At the DFT (PBEsol) level, HfZrO4 (space group Pc, No. 7) ((010)-plane biaxial strain: +2%) shows a unit-cell edge length a of 5.128 angstrom, a b of 5.158 angstrom, a cell length c of 5.148 angstrom, a ρ_calc of 8.139 g/cm³, a mean nearest-neighbor separation of 2.080 angstrom and a smallest first-neighbour distance of hafnium of 2.048 angstrom.

At the DFT (PBE) level, C14 TaCr2 ((11-20)-plane biaxial strain: +2.4%) shows an out-of-plane strain ε_⊥ for the (11-20) orientation of -2.331 %.

According to PBE+D3(BJ), VAsCl (space group Amm2, No. 38) (-2.4% strain along [001], no Poisson relaxation) has a mean nearest-neighbor separation of 2.461 angstrom, a smallest first-neighbour distance of chlorine of 2.359 angstrom and a maximum first-shell Cl–neighbour separation r_max of 2.382 angstrom.

At the SevenNet-l3i5 (machine-learned potential) level, SrCaO2 (space group R-3m, No. 166) shows a shear modulus (VRH average) of 58.79 GPa, a Young's modulus E in the Hill approximation of 144.9 GPa, a C11 of 165.3 GPa, a C12 of 52.44 GPa, a C13 of 51.41 GPa and a C33 of 170.7 GPa.

According to PET-OMat-S+D3(BJ) (machine-learned potential), NaLiCu2Se2 (space group Immm) (-1% biaxial strain in the (001) plane) has an energy relative to the unstrained structure of 0.519 meV atom⁻¹ and a direction-averaged in-plane stress σ_ip (positive for tension) of -0.351 GPa.

At the r2SCAN meta-GGA level, Zr2TiC3 (space group I4/mmm) shows a density of states within about 0.2 eV of the Fermi energy of 0.123 states/eV per atom.

At the DFT (PBE) level, Ta6CAsN4 (space group Pm, No. 6) shows an atomic volume of 13.0 Å3/atom.

At the vdW-DF-C09 level, LiFeNbO4 (space group Imma, No. 74) shows a net magnetization of 0.57 μB/atom.